Computed values

Q: What does rev-vdW-DF2 give for Ir(100) carrying a 1,3-cyclohexadiene adlayer (1.86 nm² cell, chd: 1,3-cyclohexadiene)?
A: The eΦ at an adsorbate coverage of 2.1 per nm² is 4.24 eV, the mean atoms-in-molecules (Bader) net charge per adsorbate at 2.1 per square nanometre is -0.25 e, the eΦ at an adsorbate coverage of 2.7 per nm² is 4.10 eV and the mean atoms-in-molecules (Bader) net charge per adsorbate at 2.7 per square nanometre is -0.29 e.

Task: estimate the G0W0 from r2SCAN + r2SCAN relaxation energies result for interstitial C in InAl3P4 (P-43m) (an ordered alloy) (remark: a lower state may be missing; a charge may not be stable; the host's gap may be too narrow; not converged with the cell's size; not checked against measurements).
Answer: (2+/+) charge transition level above the VBM 0.41 eV, (+/0) charge transition level above the VBM 1.51 eV and (0/-) charge transition level above the VBM 1.85 eV

Q: What does DD-RSH-CAM give for Y on Ti's site in anatase TiO2 (I41/amd)?
A: The nearest-neighbour distance d_NN of Y (neighbour: O), charge +2 is 2.08 Å, the displacement of Y from the lattice site in charge state +2 is 0.10 Å, the nearest-neighbour distance d_NN of Y (neighbour: O), charge +1 is 2.13 Å and the displacement of Y from the lattice site in charge state +1 is 0.14 Å.

Q: What does PBEsol on HSE06 geometries give for a defect pair of a substitutional S atom and a substitutional Sn atom in diamond cubic Si (Fd-3m, No. 227) (charge +1, spin 1/2, about C3v symmetry, nucleus: Si with 4 Si at 2.35 to 2.37 Å, 3.76 Å from the atom with the most spin, mean of 6 alike) (remark: probably depends on the cell's size; the isotropic part lacks core polarization)?
A: The isotropic ²⁹Si hyperfine parameter A_iso is -12.3 MHz and the axial component b of the ²⁹Si hyperfine tensor (A∥ = a + 2b) is -0.71 MHz.

Q: What does binary-encounter-Bethe (BEB) theory on G0W0 levels//ωB97X-D3(BJ) give for gaseous NH2Cl (name: chloroamine) (remark: not checked against measurements)?
A: The total EI cross section (12 eV) is 0.174 Å², the total EI cross section (15 eV) is 0.863 Å², the total EI cross section (20 eV) is 2.20 Å², the total EI cross section (30 eV) is 4.16 Å², the total EI cross section (50 eV) is 5.83 Å² and the total EI cross section (70 eV) is 6.19 Å².

Task: estimate the HSE06 on r2SCAN geometries result for an O atom (bonded to 2 In and 1 Ga; 2.58 Å from the defect) at interstitial H (charge +1; as a hydroxyl; nearest metals In at 2.5 Å, Zn at 2.5 Å, Zn at 2.5 Å, Ga at 2.8 Å and Zn at 3.1 Å) in amorphous InGaZnO4 (remark: such values missed their lab check; a learned potential made the glass).
Answer: C_Q(¹⁷O) 3.71 MHz

Q: What does r2SCAN give for an In atom (bonded to 6 O; 2.60 Å from the defect) at interstitial H (charge -1; as a hydroxyl; nearest metals Ga at 2.6 Å, Ga at 2.6 Å, In at 2.6 Å, Ga at 2.6 Å and In at 2.7 Å) in amorphous InGaZnO_x (In/Ga/Zn molar ratio 3/2/1) (remark: not checked against measurements; a learned potential made the glass; it may ionize in a larger cell; metals trap two of the electrons, and in HSE06 such forms are almost never as stable as charge +1; without the cell's charged background, about 0.2 eV higher per unit of positive charge; with the core hole its sign may differ)?
A: The initial-state ΔBE(In 1s) vs. the In mean in the defect-free film is -0.09 eV and the defect-induced initial-state shift in the In 1s binding energy of the same atom is 0.09 eV.

Q: What does r2SCAN give for an H atom in an interstitial position near the boundary between orthorhombic Hf₀.₅Zr₀.₅O₂(100) and amorphous SiO₂ (at a depth of 6.2 Å inside orthorhombic Hf₀.₅Zr₀.₅O₂ measured from interface 2, with 1 O bond(s) in the +1 charge state and 1 Hf plus 1 Zr bonds in the -1 charge state) (remark: one site in one model; a metastable level in HSE06; the H stays a proton, with its electrons on the stack's own atoms; the same calculation in HSE06 missed its lab check)?
A: The position of the 0/-1 level above the valence-band top of orthorhombic Hf₀.₅Zr₀.₅O₂ is 1.71 eV.

Q: What does rev-vdW-DF2 on r2SCAN+rVV10 geometries give for one CO molecule in non-crystalline As₂Se₃ (most stable site in a single supercell, center 3.2 Å from the nearest unperturbed host atom, shortest guest–host distance d(O–As) = 3.23 Å) (remark: not checked against measurements; a learned potential made the glass)?
A: The incorporation energy relative to the isolated gas species (negative if bound) is -0.25 eV.

Q: What does PBEsol give for zinc blende ZnS doped with 16.7% Cd on the cation sites (zero pressure, one Zn₄₀Cd₈S₄₈ SQS) (remark: not checked against measurements)?
A: The a-axis length is 5.432 Å.

Task: estimate the HSE06 result for wurtzite GaN with Mg on 16.7% of the cation sites and Sn on 16.7% of the cation sites (stress-free, one quasi-random Ga32Mg8Sn8N48 cell) (remark: this method missed its lab check).
Answer: calculated electronic band gap (counting any defect levels) 1.98 eV

Task: estimate the RPBE//rev-vdW-DF2 result for CH₃OH* → CH₃O* + H* on Cp-precovered Ru(0001) (1.3 Cp/nm²) (supercell area of 1.59 nm²) (remark: any barrier to entering the layer is left out).
Answer: transition-state energy referenced to the vapour-phase reactant 0.71 eV

Q: What does r2SCAN+rVV10 give for 16-formula-unit rock-salt MgO supercell with 2 Ti_Mg and 4 Li_Mg (lowest-energy configuration found, zero stress, space group C2/m, pseudocubic axes with a ≤ b ≤ c) (remark: this method missed its lab check)?
A: The soft-mode wavenumber along a is 259 cm⁻¹, the ω_soft (E ∥ b) is 259 cm⁻¹, the soft TO mode frequency for E ∥ c is 203 cm⁻¹, the relative contribution of the soft mode to the lattice dielectric constant along a is 0.12, the Δε_soft/ε_ion along b is 0.12 and the fraction of the c-axis ionic permittivity due to the soft mode is 0.16.

Task: estimate the PBEsol at r2SCAN's lattice result for Zr on Al's site next to interstitial N in wurtzite AlN (P63mc) (charge 0, Cs symmetry, local vibrational mode: the only one).
Answer: mode frequency (harmonic) 1105 cm⁻¹

Task: estimate the r2SCAN result for an H on metal at an O vacancy holding two H (charge 0) in amorphous InGaZnO_x (In/Ga/Zn molar ratio 4/1/1) (remark: such values missed their lab check, which had only other elements; a learned potential made the glass; some sites include a lasting rearrangement of the glass).
Answer: ²H C_Q magnitude (mean of 14 sites) 0.051 MHz, ²H nuclear quadrupole coupling constant C_Q (absolute value, minimum over 14 sites) 0.016 MHz, largest ²H NMR quadrupolar coupling magnitude C_Q in a set of 14 sites 0.077 MHz, 1σ scatter of absolute ²H C_Q values over 14 sites 0.019 MHz, size of the quadrupole coupling C_Q of ²H, mean over the 7 sites where it's bonded to 2 In 0.059 MHz and size of the quadrupole coupling C_Q of ²H, mean over the 3 sites where it's bonded to 3 In 0.028 MHz

Q: What does HSE06 give for a defect pair of a C dopant on an O site and a W dopant on a Hf site in monoclinic HfO₂ (P2₁/c, No. 14) (lowest-energy structure taken separately for each charge) (remark: the supercell may bias an open shell's anisotropy; not checked against measurements)?
A: The lowest principal elastic dipole moment at charge -1 and E_F = E_v (positive sign: defect expands the lattice) is -4.4 eV, the elastic dipole tensor, middle principal component, q = -1, E_F at VBM, positive if the defect expands the lattice is 4.1 eV and the largest principal elastic dipole component, q = -1, Fermi level referenced to and set at the VBM (positive sign for lattice dilation) is 8.0 eV.